* YCr2Fe2 (space group I4/mmm): DFT-r2SCAN volume 16.1 Å³/atom
* Fr2Al2As2O7 (space group Imm2): DFT-r2SCAN mean Bader basin volume (Fr) 40.6 Å³, mean Bader basin volume (Al) 3.6 Å³, mean Bader basin volume (As) 19.2 Å³, mean Bader basin volume (O) 17.6 Å³
* quaternary Heusler MnCoNiAl: DFT-r2SCAN plasma frequency 5.53 eV, rms Fermi velocity 8.38 ×10⁵ m/s, resistivity times mean free path 13.5 ×10⁻¹⁶ Ω m², spin polarisation of current 100 %
* La2Ni3PtP4 (space group P-4m2): DFT-r2SCAN reflectance (450 nm) 44 %, reflectance (550 nm) 45 %, reflectance (633 nm) 50 %, reflectance (650 nm) 50 %